Calculated properties

formula, space group, case, theory, result
Sn₃SeS, Cmcm, -, r2SCAN, DOS within ~0.2 eV of EF 0.312 states/eV per atom
V3Mo2Pd, P4/mmm, -, PBEsol, DOS within ~0.2 eV of EF 1.060 states/eV per atom; Voigt–Reuss–Hill shear modulus 68.61 GPa; Hill-averaged Young's modulus 186.9 GPa; elastic constant C11 374.1 GPa; elastic constant C12 172.9 GPa; elastic constant C13 142.2 GPa
NiPSe, P3m1, on the lattice of NiPTe, BEEF-vdW, DOS within ~0.2 eV of EF 0.367 states/eV per atom; mean Fermi speed 5.470 10⁵ m/s
alpha-Ti, -, +3% shear deformation between [11-20] and [1-100], LDA, DOS within ~0.2 eV of EF 1.160 states/eV per atom; mean Fermi speed 2.684 10⁵ m/s; strain energy 1.930 meV atom⁻¹; shear stress τ 0.935 GPa
InAl5, Pmmm, on the lattice of AgAl5, PBEsol, DOS within ~0.2 eV of EF 0.382 states/eV per atom
WZrS₂Se₂, P3m1, "(0001) biaxial strain, ε∥ = +1.6%, ε⊥ = 0", LDA, DOS within ~0.2 eV of EF 0.313 states/eV per atom
SrLaAuIn, F-43m, -, r2SCAN-L, DOS within ~0.2 eV of EF 0.759 states/eV per atom; mean Fermi speed 4.118 10⁵ m/s
PdNi₂Ga, P4/mmm, -, WC, DOS within ~0.2 eV of EF 0.902 states/eV per atom; mean Fermi speed 2.563 10⁵ m/s; spin polarisation near the Fermi level -43.97 %; largest local spin magnetic moment μ_spin 0.354 μB
TiGe₂, Fddd, keeping the TiSi₂ lattice, LDA (VWN), DOS within ~0.2 eV of EF 0.341 states/eV per atom
LaZnGa, Imm2, -, PBEsol, DOS within ~0.2 eV of EF 0.540 states/eV per atom; Voigt–Reuss–Hill shear modulus 42.50 GPa; Hill-averaged Young's modulus 103.8 GPa; polarization-averaged intraband plasma energy 2.200 eV; ρ0λ averaged over transport directions 34.56 10⁻¹⁶ Ω m²; polycrystalline Poisson's ratio ν (Hill average) 0.221
In2AlSb3, Cm, -, LDA, DOS within ~0.2 eV of EF 0.402 states/eV per atom
LiVPd2, P4/mmm, -, PBEsol, DOS within ~0.2 eV of EF 0.818 states/eV per atom; mean Fermi speed 3.646 10⁵ m/s; Voigt–Reuss–Hill shear modulus 56.45 GPa; Hill-averaged Young's modulus 141.9 GPa; elastic constant C11 261.7 GPa; elastic constant C12 49.14 GPa